First-principles data

crystal; system; method; remark; energy of the most strongly bound state found (relative to the separated reactants) [eV]
(01-12) surface of α-AlF3 at its pentacoordinate site; "ligand transfer F* + AlCl(CH3)2 → Cl* + AlF(CH3)2, which hands Cl to a top Al atom (originally bonded to 5 F; already with 1 Cl in place of as many F), 1.92 nm^2 surface supercell"; RPBE//r2SCAN+rVV10; not checked against measurements; -1.33